Within HSE12s, Bi2Ba2O2Te2S (C2/m, #12) is found to have an aggregate shear-wave velocity VS of 1.780 km/s and a Debye temperature derived from elastic moduli of 193.3 K.
Within r2SCAN, Nb4B2SnTe (P-6m2, #187) (-2.4% uniaxial strain parallel to [11-20]) is found to have a mean atomic volume of 16.5 Å³/atom.
Within PET-OMAD-S (machine-learned potential), Zn3STe2 (P63mc) is found to have a mean atomic volume of 25.0 Å³/atom.
Within r2SCAN+SOC, ordered Sn0.5Ge0.4Si0.1 (Imm2, #44) (P = 6 GPa) is found to have an electronic DOS in a window of about ±0.2 eV centered on the Fermi energy of 0.039 states/eV per atom.